Computed values

With N12, we obtain for Ca2AuP (R3m) a shear modulus (Hill average) of 18.85 GPa, a Young's modulus (Hill average) of 48.81 GPa, an elastic constant C11 of 70.23 GPa, an elastic constant C12 of 29.56 GPa and an elastic constant C13 of 24.92 GPa.

With PET-OMat-S (machine-learned potential), we obtain for LiBa2CuP2 (P-6m2) a shear modulus (Hill average) of 32.45 GPa, a Young's modulus (Hill average) of 79.35 GPa, an elastic constant C11 of 94.09 GPa, an elastic constant C12 of 29.65 GPa, an elastic constant C13 of 23.78 GPa and an elastic constant C33 of 87.58 GPa.

With SevenNet-0 (machine-learned potential), we obtain for Sr2Pd4ZnGe3 (P-4m2) a shear modulus (Hill average) of 14.08 GPa, a Young's modulus (Hill average) of 39.98 GPa, an elastic constant C11 of 104.7 GPa, an elastic constant C12 of 58.09 GPa, an elastic constant C13 of 81.88 GPa and an elastic constant C33 of 109.5 GPa.

With PET-OMat-S (machine-learned potential), we obtain for Au5NiSb (P4/mmm) a shear modulus (Hill average) of 18.33 GPa, a Young's modulus (Hill average) of 51.98 GPa, an elastic constant C11 of 125.7 GPa, an elastic constant C12 of 89.56 GPa, an elastic constant C13 of 97.97 GPa and an elastic constant C33 of 128.3 GPa.